Computed values

crystal	space group	functional	Re(ε) at 633 nm	optical dielectric constant (imaginary part, 633 nm)
La-Ni-Ga compound La4Ni3Ga	Pmm2, orthorhombic	r2SCAN meta-GGA	-2.4	20
Tm-Ni-Al compound TmNiAl2	Cmcm, orthorhombic	r2SCAN meta-GGA	-2.2	21
Ti-Zn-Ga compound Ti5Zn4Ga	P4/mmm, tetragonal	r2SCAN meta-GGA	0.34	18
La-Sc-Ga-Al compound LaScGa2Al2	P-3m1, trigonal	r2SCAN meta-GGA	-1.6	22
V-Fe-Ru compound V4Fe3Ru	P4/mmm, tetragonal	r2SCAN meta-GGA	5.7	21
SnSbTe3	P2_1/m, monoclinic	r2SCAN+rVV10	16	27
Ta3Ir4Zn	P4/mmm	r2SCAN meta-GGA	10	19
TiNi4P2 (titanium nickel phosphide)	P4_2/mnm, tetragonal	r2SCAN meta-GGA	-0.10	16